Task: estimate the GGA-PBEsol result for a (0001) film of Ni (about 10 Å thick, with Co for the outermost Ni).
Answer: average nearest-neighbor distance 2.417 Å, separation of the outermost nuclei along the surface normal 7.947 Å and dNN between a substituted site and the rest of the film 2.409 Å

Task: estimate the PBE+D3(BJ) result for a nanosheet of Zn2PBr in R3m, #160 (4-layer-thick film).
Answer: average nearest-neighbor distance 2.363 Å, separation of the outermost nuclei along the surface normal 24.03 Å and mean layer spacing 6.798 Å

Task: estimate the GGA-PBEsol result for a (010) slab of Ta2CSe in Imm2, #44 (t_film = 8.1 Å).
Answer: average nearest-neighbor distance 2.277 Å, slab thickness d between the centres of the outermost atoms 6.806 Å and shortest nearest-neighbor distance 2.083 Å

Q: What does GGA-PBE give for a (010) slab of CrAs in Pnma, #62 (t_film = 5.4 Å)?
A: The average nearest-neighbor distance is 2.448 Å, the slab thickness d between the centres of the outermost atoms is 3.677 Å and the shortest nearest-neighbor distance is 2.447 Å.

Q: What does GGA-PBE give for a (110) slab of antifluorite Na2Te (t_film = 15.5 Å)?
A: The average nearest-neighbor distance is 3.123 Å, the slab thickness d between the centres of the outermost atoms is 12.90 Å and the shortest nearest-neighbor distance is 3.076 Å.

Task: estimate the r²SCAN result for a (11-20) slab of Ge5C in P3m1, #156 (t_film = 3.8 Å).
Answer: average nearest-neighbor distance 2.149 Å, slab thickness d between the centres of the outermost atoms 2.924 Å and shortest nearest-neighbor distance 1.879 Å

Q: What does r²SCAN give for a (010) slab of orthorhombic AgInS2 (t_film = 4.1 Å)?
A: The average nearest-neighbor distance is 2.406 Å, the slab thickness d between the centres of the outermost atoms is 3.078 Å and the shortest nearest-neighbor distance is 2.385 Å.

Q: What does GGA-PBEsol give for a (11-20) slab of wurtzite AlP in P63mc, #186 (t_film = 7.7 Å)?
A: The average nearest-neighbor distance is 2.324 Å, the slab thickness d between the centres of the outermost atoms is 6.151 Å and the shortest nearest-neighbor distance is 2.302 Å.

Task: estimate the GGA-PBEsol result for a (110) slab of WGeSi in I4mm, #107 (t_film = 6.9 Å).
Answer: average nearest-neighbor distance 2.541 Å, slab thickness d between the centres of the outermost atoms 5.023 Å and shortest nearest-neighbor distance 2.485 Å

Task: estimate the rev-vdW-DF2 result for a nanosheet of FePTe3 in C2/m, #12 (1 layer thick).
Answer: average nearest-neighbor distance 2.483 Å, separation of the outermost nuclei along the surface normal 3.020 Å and length of lattice vector a 6.650 Å

Q: What does GGA-PBEsol give for a nanosheet of ZnSnI2Br4?
A: The average nearest-neighbor distance is 2.660 Å, the separation of the outermost nuclei along the surface normal is 3.420 Å, the length of lattice vector a is 6.795 Å, the cell length b is 11.59 Å, the average bond length from Br to its 2 closest atoms is 2.632 Å and the average bond length from I to its 2 closest atoms is 2.803 Å.

Q: What does GGA-PBE give for a (110) slab of VAl in P4/mmm, #123 (t_film = 15.1 Å)?
A: The average nearest-neighbor distance is 2.641 Å, the slab thickness d between the centres of the outermost atoms is 13.34 Å and the shortest nearest-neighbor distance is 2.559 Å.

Q: What does LDA give for a (11-20) slab of ordered HgSe0.5Te0.5 in P3m1, #156 (t_film = 8.8 Å)?
A: The average nearest-neighbor distance is 2.624 Å, the slab thickness d between the centres of the outermost atoms is 7.370 Å and the shortest nearest-neighbor distance is 2.565 Å.

Task: estimate the GGA-PBEsol result for a (100) slab of BiAs in C2/m, #12 (t_film = 7.2 Å).
Answer: average nearest-neighbor distance 2.701 Å, slab thickness d between the centres of the outermost atoms 5.368 Å and shortest nearest-neighbor distance 2.604 Å

Q: What does GGA-PBE give for a (11-20) slab of ordered CdS0.5Se0.5 in P3m1, #156 (t_film = 8.6 Å)?
A: The average nearest-neighbor distance is 2.548 Å, the slab thickness d between the centres of the outermost atoms is 7.045 Å and the shortest nearest-neighbor distance is 2.483 Å.

Task: estimate the GGA-PBE result for a (001) slab of CdSe in Fm-3m, #225 (t_film = 8.6 Å).
Answer: average nearest-neighbor distance 2.819 Å, slab thickness d between the centres of the outermost atoms 5.817 Å and shortest nearest-neighbor distance 2.765 Å

Task: estimate the GGA-PBE result for the (100) surface of Mn2AlB2 MAB phase in Cmmm (5.8 Å film).
Answer: average nearest-neighbor distance 2.007 Å, slab thickness d between the centres of the outermost atoms 4.514 Å and shortest nearest-neighbor distance 1.760 Å

Task: estimate the GGA-PBE result for a (0001) slab of 4H-Ag (t_film = 4.8 Å).
Answer: average nearest-neighbor distance 2.912 Å, slab thickness d between the centres of the outermost atoms 2.376 Å and shortest nearest-neighbor distance 2.912 Å

Q: What does GGA-PBE give for a (11-20) slab of hcp Ru in P63/mmc, #194 (t_film = 6.8 Å)?
A: The average nearest-neighbor distance is 2.583 Å, the slab thickness d between the centres of the outermost atoms is 5.206 Å and the shortest nearest-neighbor distance is 2.577 Å.

Q: What does LDA give for a (10-10) slab of Ag2F in P-3m1, #164 (t_film = 10.0 Å)?
A: The average nearest-neighbor distance is 2.323 Å, the slab thickness d between the centres of the outermost atoms is 8.757 Å and the shortest nearest-neighbor distance is 2.290 Å.

Task: estimate the GGA-PBEsol result for a (110) slab of L10 NiCu (t_film = 14.0 Å).
Answer: average nearest-neighbor distance 2.450 Å, slab thickness d between the centres of the outermost atoms 12.26 Å and shortest nearest-neighbor distance 2.407 Å

Task: estimate the GGA-PBEsol result for a (110) slab of NbNi2In in P4/mmm, #123 (t_film = 6.6 Å).
Answer: average nearest-neighbor distance 2.541 Å, slab thickness d between the centres of the outermost atoms 4.799 Å and shortest nearest-neighbor distance 2.417 Å

Task: estimate the GGA-PBE result for a (001) slab of FeSi-type CrSi (t_film = 6.9 Å) (remark: doubtful).
Answer: average nearest-neighbor distance 2.374 Å, slab thickness d between the centres of the outermost atoms 5.429 Å and shortest nearest-neighbor distance 2.337 Å

Q: What does GGA-PBE give for the (110) surface of Ba2YNbO6 in Fm-3m (12.0 Å film)?
A: The average nearest-neighbor distance is 2.169 Å, the slab thickness d between the centres of the outermost atoms is 11.46 Å and the shortest nearest-neighbor distance is 1.840 Å.

Q: What does r²SCAN give for a (100) slab of SiC in C2/m, #12 (t_film = 14.9 Å)?
A: The average nearest-neighbor distance is 1.732 Å, the slab thickness d between the centres of the outermost atoms is 13.35 Å and the shortest nearest-neighbor distance is 1.546 Å.

Q: What does GGA-PBEsol give for a (100) slab of HgLiTe in Pnma, #62 (t_film = 7.8 Å) (remark: doubtful: the cells may differ in a second way, such as a distortion that only some of them made, so their differences needn't come from the stated change)?
A: The average nearest-neighbor distance is 2.882 Å, the slab thickness d between the centres of the outermost atoms is 6.482 Å and the shortest nearest-neighbor distance is 2.814 Å.

Q: What does GGA-PBEsol give for a (110) slab of FePt2Ni in Pmmm, #47 (t_film = 4.3 Å)?
A: The average nearest-neighbor distance is 2.544 Å, the slab thickness d between the centres of the outermost atoms is 2.114 Å and the shortest nearest-neighbor distance is 2.542 Å.

Task: estimate the GGA-PBEsol result for the (110) surface of CrFeNiCu in P4mm (3.4 Å film).
Answer: average nearest-neighbor distance 2.342 Å, slab thickness d between the centres of the outermost atoms 1.715 Å and shortest nearest-neighbor distance 2.201 Å

Task: estimate the GGA-PBEsol result for the (001) surface of HfTa2Ge2Si4 in C222 (20.1 Å film).
Answer: average nearest-neighbor distance 2.604 Å, slab thickness d between the centres of the outermost atoms 18.14 Å and shortest nearest-neighbor distance 2.552 Å

Task: estimate the GGA-PBEsol result for a thin (10-10)-oriented layer of InSb (~12 Å thick, outermost Sb replaced by As).
Answer: average nearest-neighbor distance 2.714 Å, separation of the outermost nuclei along the surface normal 9.332 Å and dNN between a substituted site and the rest of the film 2.564 Å

Task: estimate the GGA-PBEsol result for a (110) slab of Ti2MnCo in P4/mmm, #123 (t_film = 8.3 Å) (remark: doubtful).
Answer: average nearest-neighbor distance 2.454 Å, slab thickness d between the centres of the outermost atoms 6.218 Å and shortest nearest-neighbor distance 2.389 Å

Q: What does GGA-PBE give for a nanosheet of In3AlGa2Se6?
A: The average nearest-neighbor distance is 2.576 Å, the separation of the outermost nuclei along the surface normal is 5.136 Å, the length of lattice vector a is 6.819 Å, the average bond length from Ga to its 4 closest atoms is 2.582 Å and the average bond length from Al to its 4 closest atoms is 2.536 Å.